First-principles data

At the MACE-MPA-0 (machine-learned potential) level, MgGa5 (C2/m) (remark: without LO-TO splitting) shows a maximum zone-center phonon frequency (no LO-TO splitting) of 200 cm^-1. At the PBEsol level, Fr2HCl (No. 166) (remark: without LO-TO splitting) shows a maximum zone-center phonon frequency (no LO-TO splitting) of 532 cm^-1. At the MACE-MPA-0 (machine-learned potential) level, ScPd5Ag2 (I4/mmm) (remark: without LO-TO splitting) shows a maximum zone-center phonon frequency (no LO-TO splitting) of 200 cm^-1. At the r2SCAN level, Mn7Nb6 (No. 166) (remark: without LO-TO splitting) shows a maximum zone-center phonon frequency (no LO-TO splitting) of 300 cm^-1. According to PET-MAD-S 1.6 (machine-learned potential), Zr3Ti2Zn (P4/mmm) (remark: without LO-TO splitting) has a maximum zone-center phonon frequency (no LO-TO splitting) of 209 cm^-1. According to PBEsol, GaLa3O (No. 123) (remark: without LO-TO splitting) has a maximum zone-center phonon frequency (no LO-TO splitting) of 373 cm^-1. At the PBEsol level, SnAuBa (No. 194) (remark: without LO-TO splitting) shows a maximum zone-center phonon frequency (no LO-TO splitting) of 158 cm^-1. At the PET-OMat-S (machine-learned potential) level, Pd2CoHf6 (No. 38) (remark: without LO-TO splitting) shows a maximum zone-center phonon frequency (no LO-TO splitting) of 221 cm^-1. According to PET-OMat-S (machine-learned potential), InAgMg2S4 (No. 8) (remark: without LO-TO splitting) has a maximum zone-center phonon frequency (no LO-TO splitting) of 362 cm^-1. At the PET-OMat-S (machine-learned potential) level, AlNiHf4 (No. 124) (remark: without LO-TO splitting) shows a maximum zone-center phonon frequency (no LO-TO splitting) of 430 cm^-1. At the PBEsol level, ScPtAgIn (F-43m) (remark: without LO-TO splitting) shows a maximum zone-center phonon frequency (no LO-TO splitting) of 212 cm^-1. According to PBEsol, MnInF3 (No. 40) (remark: not the ground state; doubtful: it relaxed to a cell whose proportions differ from the given one's by over 8%; without LO-TO splitting) has a maximum zone-center phonon frequency (no LO-TO splitting) of 430 cm^-1. At the PET-OMat-S (machine-learned potential) level, AuSr6Ba2 (No. 225) (remark: without LO-TO splitting) shows a maximum zone-center phonon frequency (no LO-TO splitting) of 114 cm^-1. According to PET-OMAD-S (machine-learned potential), In3Rh2Sc3 (No. 189) (remark: without LO-TO splitting) has a maximum zone-center phonon frequency (no LO-TO splitting) of 235 cm^-1. According to PBEsol, Mn3MoTi2 (No. 123) (remark: without LO-TO splitting) has a maximum zone-center phonon frequency (no LO-TO splitting) of 327 cm^-1. At the EAM (force field) level, CoPt3Cu2 (Pmm2) (remark: without LO-TO splitting) shows a maximum zone-center phonon frequency (no LO-TO splitting) of 243 cm^-1. According to PBEsol, ZnAuZr2 (No. 123) (remark: without LO-TO splitting) has a maximum zone-center phonon frequency (no LO-TO splitting) of 187 cm^-1. According to PBEsol, Y2LaMg5 (No. 139) (remark: without LO-TO splitting) has a maximum zone-center phonon frequency (no LO-TO splitting) of 228 cm^-1. According to PBEsol, BiAgRb2Cl6 (No. 87) (remark: without LO-TO splitting) has a maximum zone-center phonon frequency (no LO-TO splitting) of 264 cm^-1. At the EAM (force field) level, Co5Cu2 (Immm) (remark: without LO-TO splitting) shows a maximum zone-center phonon frequency (no LO-TO splitting) of 301 cm^-1. At the SevenNet-0 (machine-learned potential) level, Mg3Pt2PdGa3 (P-62m) (remark: doubtful: it relaxed to a cell whose proportions differ from the given one's by over 8%; without LO-TO splitting) shows a maximum zone-center phonon frequency (no LO-TO splitting) of 228 cm^-1. At the PBEsol level, RhAsP (No. 14) (remark: without LO-TO splitting) shows a maximum zone-center phonon frequency (no LO-TO splitting) of 465 cm^-1. According to PBEsol, VCaGe3 (No. 194) (remark: without LO-TO splitting) has a maximum zone-center phonon frequency (no LO-TO splitting) of 299 cm^-1. At the PET-OMat-S (machine-learned potential) level, GaIr2LaGe (No. 129) (remark: without LO-TO splitting) shows a maximum zone-center phonon frequency (no LO-TO splitting) of 262 cm^-1.